r2SCAN+rVV10 predicts that Sr₃Si₂As₄ (space group C2/c) has a √⟨u_a²⟩ of Sr at 298 K of 0.102 angstrom, a u_rms(Sr) along b at 298 K of 0.099 angstrom, a square root of the c-axis mean-square displacement (MSD) of Sr at 298 K of 0.105 angstrom, a √⟨u_a²⟩ of Si at 298 K of 0.086 angstrom, a u_rms(Si) along b at 298 K of 0.089 angstrom and a square root of the c-axis mean-square displacement (MSD) of Si at 298 K of 0.092 angstrom.

r²SCAN predicts that SnLa₂SrO₆ (space group R3̄) has a square root of the c-axis mean-square displacement (MSD) of Sr at 298 K of 0.091 angstrom, an rms thermal displacement of Sr atoms normal to the c axis at 298 K of 0.073 angstrom, a square root of the c-axis mean-square displacement (MSD) of La at 298 K of 0.094 angstrom, an rms thermal displacement of La atoms normal to the c axis at 298 K of 0.079 angstrom, a square root of the c-axis mean-square displacement (MSD) of Sn at 298 K of 0.069 angstrom and an rms thermal displacement of Sn atoms normal to the c axis at 298 K of 0.063 angstrom.

r²SCAN gives WTaTlO₆ (space group Ima2) a √⟨u_a²⟩ of Tl at 298 K of 0.200 angstrom, a u_rms(Tl) along b at 298 K of 0.321 angstrom, a square root of the c-axis mean-square displacement (MSD) of Tl at 298 K of 0.151 angstrom, a √⟨u_a²⟩ of Ta at 298 K of 0.065 angstrom, a u_rms(Ta) along b at 298 K of 0.076 angstrom and a square root of the c-axis mean-square displacement (MSD) of Ta at 298 K of 0.081 angstrom.

r²SCAN gives RuNd₃O₇ (space group Amm2) a √⟨u_a²⟩ of O at 298 K of 0.082 angstrom, a u_rms(O) along b at 298 K of 0.095 angstrom and a square root of the c-axis mean-square displacement (MSD) of O at 298 K of 0.127 angstrom.

r2SCAN+rVV10 gives AlSiAsSe (space group P3m1) a square root of the c-axis mean-square displacement (MSD) of Al at 298 K of 0.123 angstrom, an rms thermal displacement of Al atoms normal to the c axis at 298 K of 0.100 angstrom, a square root of the c-axis mean-square displacement (MSD) of Si at 298 K of 0.119 angstrom, an rms thermal displacement of Si atoms normal to the c axis at 298 K of 0.094 angstrom, a square root of the c-axis mean-square displacement (MSD) of As at 298 K of 0.122 angstrom and an rms thermal displacement of As atoms normal to the c axis at 298 K of 0.092 angstrom.

r²SCAN gives Cu₂Pd₅Ta (space group I4/mmm) a square root of the c-axis mean-square displacement (MSD) of Ta at 298 K of 0.073 angstrom, an rms thermal displacement of Ta atoms normal to the c axis at 298 K of 0.065 angstrom, a square root of the c-axis mean-square displacement (MSD) of Pd at 298 K of 0.074 angstrom, an rms thermal displacement of Pd atoms normal to the c axis at 298 K of 0.068 angstrom, a square root of the c-axis mean-square displacement (MSD) of Cu at 298 K of 0.073 angstrom and an rms thermal displacement of Cu atoms normal to the c axis at 298 K of 0.086 angstrom.

r²SCAN predicts that Al₄CdO₇ (space group C2/c) has a √⟨u_a²⟩ of O at 298 K of 0.090 angstrom, a u_rms(O) along b at 298 K of 0.083 angstrom and a square root of the c-axis mean-square displacement (MSD) of O at 298 K of 0.085 angstrom.

r2SCAN+rVV10 predicts that BaMgBiF (space group P4/nmm) has a square root of the c-axis mean-square displacement (MSD) of F at 298 K of 0.124 angstrom and an rms thermal displacement of F atoms normal to the c axis at 298 K of 0.118 angstrom.